First-principles data

According to DFT (PBE), a neutral vanadium-on-Si antisite defect in CoVSi (space group F-43m, cubic) (periodic cell with 24 atoms) (remark: doubtful: the moment doesn't fit the electron count, so bands are partly filled on this k-mesh) has a net spin moment of the cell of 0.719 μB and a largest spin moment on one atom of 0.293 μB.
At the r²SCAN+D3(BJ) level, a neutral Li interstitial in VS2O8 (space group R3) (33-atom cell) shows a net spin moment of the cell of 4 μB and a largest spin moment on one atom of 1.291 μB.